{"compound": "BiSbTe3", "space_group": "P2/m", "system": "Bi-site Al, ordered alloy", "method": "HSE06", "nearest-neighbour Al–Te distance, charge state 0 [Å]": 2.78, "Al off-site displacement, q = 0 [Å]": 0.21}